DFT results

r2SCAN molecular dynamics run on amorphous HfO2, OH-terminated at 6.7 per nm², one impact of a neutral 25 eV Ar atom, 0 K slab, normal-incidence trajectory whose line lies 1.81 Å from H 0.8 Å under the top and 1.95 Å from O 1.2 Å under the top (remark: the total energy wasn't well conserved; one trajectory, not a mean; a learned potential made the glass) finished: energy of the most energetic O recoil in the target = 3.47 eV, energy of the most energetic Hf recoil in the target = 2.49 eV, energy of the most energetic H recoil in the target = 0.21 eV